Calculated properties

tetragonal MnSrSi2 (space group I4/mmm, No. 139), at p = 8 GPa; GGA-PBE; electron spin polarization in an energy window around EF -19.04 %; maximum site-projected spin moment 1.949 μB
Ni2ZnO4 spinel, ε_biax = +3.6% in the (111) plane; GGA-PBEsol (remark: doubtful: the average over energy may be far from the value at the Fermi level itself, and can even change the other way); electron spin polarization in an energy window around EF 79.73 %
BiFeSbTe4, 2D sheet; GGA-PBE (remark: doubtful); electron spin polarization in an energy window around EF -70.55 %
Co5Mo3 (space group R32), on the lattice of W5Mo3; DFT-LDA; electron spin polarization in an energy window around EF 0.50 %; maximum site-projected spin moment 0.669 μB
monoclinic NbIr2VO8 (space group Pm, No. 6); PBE+U; electron spin polarization in an energy window around EF 2.79 %; maximum site-projected spin moment 1.670 μB
orthorhombic SiTiN2F2 (space group Cmmm, No. 65), in the unit cell of SiGeN2F2; PBE+D3(BJ); electron spin polarization in an energy window around EF 4.09 %
cubic TiCo (space group Pm-3m, No. 221); GGA-PBE (remark: doubtful); electron spin polarization in an energy window around EF 44.28 %
rhombohedral LaFeO3 (space group R-3c); RPBE (remark: doubtful); electron spin polarization in an energy window around EF -56.37 %
tetragonal Ti2TaBa3O9 (space group P4/mmm, No. 123); revPBE (remark: doubtful); electron spin polarization in an energy window around EF 15.00 %
vanadium ditelluride (VTe2), 2D sheet; GGA-PBEsol; electron spin polarization in an energy window around EF -23.60 %
cubic tetrairon nitride (Fe4N) (space group P-43m, No. 215); GGA-PBE; electron spin polarization in an energy window around EF -45.25 %; maximum site-projected spin moment 2.009 μB [lab value: Fe4N (Pm-3m): ordered moment = 2 μB (for Fe, face-centre site next to N, approximate)]
hexagonal MoPr2N2O2 (space group P-6m2, No. 187), at p = 2.5 GPa; PBE+U (remark: doubtful); electron spin polarization in an energy window around EF 80.07 %